Compound & Functional & Remark & Result \\
\hline
the Σ3 (110) twist grain boundary in diamond-cubic Si & r²SCAN & not checked against measurements & work of separation relative to the crystal's relaxed free surfaces 2.71 J m⁻²; bulk W$_{sep}$ on the GB planes 3.44 J m⁻² \\
Σ = 3 [1-10] (110)//(114) asymmetrical tilt boundary in NaCl-type TaC & r²SCAN & not checked against measurements & work of separation relative to the crystal's relaxed free surfaces 4.58 J m⁻²; bulk W$_{sep}$ on the GB planes 6.10 J m⁻² \\
Σ3 (110)/(114) ATGB with a [1-10] tilt axis in bcc-Ta & r²SCAN & not checked against measurements; may depend on the cell's size & work of separation relative to the crystal's relaxed free surfaces 4.39 J m⁻² \\
the Σ3 (11-1)/(-1-15)[1-10] asymmetric tilt grain boundary in rock-salt MgO & r²SCAN & not checked against measurements & work of separation relative to the crystal's relaxed free surfaces 5.75 J m⁻²; bulk W$_{sep}$ on the GB planes 8.32 J m⁻² \\
Σ21 (111) twist grain boundary in diamond-cubic C & r²SCAN & not checked against measurements & work of separation relative to the crystal's relaxed free surfaces 6.43 J m⁻²; bulk W$_{sep}$ on the GB planes 9.87 J m⁻² \\
(21-31) twin boundary of MoP in its WC-type structure & r²SCAN & not checked against measurements & work of separation relative to the crystal's relaxed free surfaces 3.38 J m⁻²; bulk W$_{sep}$ on the GB planes 4.95 J m⁻² \\
Σ5 (001) twist grain boundary in fcc Ag & r²SCAN & not checked against measurements & work of separation relative to the crystal's relaxed free surfaces 1.54 J m⁻²; bulk W$_{sep}$ on the GB planes 1.99 J m⁻² \\
Σ19 (331)[1-10] symmetric tilt grain boundary in diamond-cubic Ge & r²SCAN & not checked against measurements & work of separation relative to the crystal's relaxed free surfaces 2.27 J m⁻²; bulk W$_{sep}$ on the GB planes 2.54 J m⁻² \\
Σ31 (7-32)[11-2] symmetric tilt grain boundary in rock-salt TiN & r²SCAN & not checked against measurements & work of separation relative to the crystal's relaxed free surfaces 2.63 J m⁻²; bulk W$_{sep}$ on the GB planes 5.31 J m⁻² \\
the Σ31 (51-60) twin boundary in WC-type TaN & r²SCAN & not checked against measurements; a lower structure may exist & work of separation relative to the crystal's relaxed free surfaces 3.87 J m⁻² \\
the Σ3 (112)[1-10] symmetric tilt grain boundary in bcc Fe & r²SCAN & not checked against measurements; r2SCAN probably overstates its magnetism & work of separation relative to the crystal's relaxed free surfaces 4.91 J m⁻² \\
the Σ13 (320)[001] symmetric tilt grain boundary in fcc Au & r²SCAN & not checked against measurements & work of separation relative to the crystal's relaxed free surfaces 1.88 J m⁻²; bulk W$_{sep}$ on the GB planes 2.26 J m⁻² \\